transition-state theory on HSE06-D3(BJ)//r2SCAN+rVV10 predicts that the reaction [C2H3O2]* + Zr(NMe2)4 → NMe2* + [C2H3O2]Zr(NMe2)3* (Zr(NMe2)4 = tetrakis(dimethylamido)zirconium) at a full inhibitor layer of acetic acid (bound by AcOH + OH* → C2H3O2* + H2O; 4.5 per nm²), less one molecule per cell, on hydroxylated monoclinic ZrO2(-111) with 4.5 bridging OH nm⁻² (1.33 nm² cell, gas at 10 Pa) (remark: not checked against measurements; from a constrained structure, not a true saddle; the constraint may raise the top; with estimated vibrations) has a log10 of the forward rate constant from the adsorbed state (s⁻¹) at 250 °C of 1.4.

r²SCAN predicts that Fe on Si's site in α-quartz SiO2 (P3221) (net spin 4 μB at charge 0 and 5 μB at charge -1, in a metastable form at charge -1) (remark: from an extrapolated curve; such barriers missed their lab check, and real ones can be far lower) has a classical barrier for hole capture at charge state -1 (configuration-coordinate diagram) of 0.29 eV.

binary-encounter-Bethe (BEB) theory on Hartree-Fock orbitals with an ωB97M-V threshold predicts that gaseous W(O)Me2 (name: dimethyloxotungsten) (remark: not checked against measurements; Hartree-Fock's electronic state may differ from DFT's; a ground state's spin is unsure) has a Maxwell-averaged electron ionisation rate coefficient ⟨σv⟩ at T_e = 2 eV of 4.1e-16 m³/s, a Maxwell-averaged electron ionisation rate coefficient ⟨σv⟩ at T_e = 3 eV of 2.9e-15 m³/s, a Maxwell-averaged electron ionisation rate coefficient ⟨σv⟩ at T_e = 5 eV of 1.7e-14 m³/s and a Maxwell-averaged electron ionisation rate coefficient ⟨σv⟩ at T_e = 10 eV of 8.6e-14 m³/s.

optB88-vdW//rev-vdW-DF2 gives surface decomposition of SiH2F2* to SiH2F* + F* on the Si termination of NbSi2(10-12) (remark: the same calculation in rev-vdW-DF2 missed its lab check) an activation barrier relative to the adsorbed reactant of 0.61 eV and a transition-state energy relative to the gas-phase reactant of -0.10 eV.

r²SCAN gives O-site N with added H close to the a-HfO2/a-InGaZn4O7 interface (6.7 Å into the amorphous InGaZn4O7 from interface 1) (remark: one site in one model; includes a wider rearrangement of the stack; the passivant doesn't stay bonded at the defect; not checked against measurements) a hydrogen binding energy (positive when bound, relative to the free atom) for a charge-conserving reaction at q = +1 of 3.62 eV.

RPBE predicts that Zr at a substitutional site in body-centered cubic W (remark: the same calculation in PBEsol missed its lab check) has a diagonal component of the isotropic elastic dipole tensor, P_11 = P_22 = P_33 (positive for lattice expansion) of 7.9 eV.

HSE06-D3(BJ)//r2SCAN+rVV10 gives the ligand transfer F* + Si(CH3)4 → CH3* + SiF(CH3)3, which hands CH3 to a top Hf atom (originally bonded to 5 F and 3 O) on fluorine-terminated m-HfO2(-111) with a F surface density of 18.3 nm⁻² (1.31 nm² cell) (remark: not checked against measurements; other bonds change too; the product has a lower form; the starting site has a lower form; the surface is metastable, as it has a lower form) a ΔE (separated reactants → separated products) of 1.32 eV and an E_des(product) of 1.16 eV.

ωB97X-D3(BJ) predicts that gaseous MoCl(CO)5⁺ (triplet, cation of: pentacarbonylchloromolybdenum) has a lowest CO ligand spin population (Hirshfeld) of 0.06 and a highest CO ligand spin population (Hirshfeld) of 0.19.

HSE06 ΔSCF on r2SCAN+rVV10 geometries predicts that a C atom (bonded to 3 H and C; one of 4 alike) of gaseous tetraethoxysilane (Si(OEt)4) (isolated molecule) has a C 1s CEBE (vs. vacuum, calibrated to one measured line) of 290.44 eV and a C 1s core-level shift with respect to C bound to 4 H atoms in gaseous CH4 of -0.40 eV.

ωB97X-D3(BJ) predicts that gaseous Si(CH3)3(OSiH2OSiH2OSiH2OSiH2Cl) has a dipole moment of 1.73 D.

r²SCAN gives interstitial H in amorphous In-Ga-O with an In/Ga atomic ratio of 2/1 (charge -1, as a hydroxyl whose O is bonded to Ga at 1.98 Å, In at 2.28 Å, In at 2.30 Å, with the next O 1.62 Å from H) (remark: a learned potential made the glass; this method's wavenumbers just missed their lab check) a harmonic O-H stretching frequency of 2878 cm^-1, an oxygen–hydrogen bond length of 1.009 angstrom and a net atomic charge of H from Bader analysis of 0.63 e.

r²SCAN predicts that an O atom (bonded to 1 Ga and 2 Zn; 3.28 Å from the defect) at an O vacancy holding two H (charge 0; as two H on metals; the missing O was bonded to 2 Ga and 1 Zn; nearest metals Ga at 1.8 Å, Zn at 2.0 Å, Zn at 2.5 Å, Zn at 2.6 Å and Zn at 3.5 Å) in amorphous Ga-Zn oxide (Ga:Zn = 1:2) (remark: not checked against measurements; a learned potential made the glass; includes a lasting rearrangement of the glass; with the core hole its sign may differ) has an O 1s binding energy shift without final-state effects, relative to the O average in the defect-free film of -0.27 eV and an initial-state oxygen 1s core-electron binding energy minus that of the same atom without the defect of -0.09 eV.